Calculated properties

formula  space group  system  functional  remark  result
C2 Sc1 Tl1 Zn1  P4̄m2  under 15 GPa  LDA  doubtful  near-Fermi-level density of states (DOS, window half-width ≈ 0.2 eV) 0.088 states/eV per atom
rock-salt ScS  Fm3̄m  +1.5% equibiaxial strain in (111)  PBEsol  -  near-Fermi-level density of states (DOS, window half-width ≈ 0.2 eV) 0.510 states/eV per atom; average Fermi velocity 7.385 10⁵ m/s; strain energy E_s 3.177 meV per atom; mean in-plane stress (negative in compression) 2.163 GPa